First-principles data

an isolated Ag adatom on Cu(110) under 3% biaxial tensile strain was studied in r2SCAN+rVV10, where its distance to the nearest Cu atom (at its lowest site) equals 2.51 Å, its height above the clean surface's outermost atom (at its lowest site) equals 1.35 Å, its Bader charge (at its lowest site) equals -0.07 e and its magnitude of its Hirshfeld spin moment (at its lowest site) equals 0.00 μB.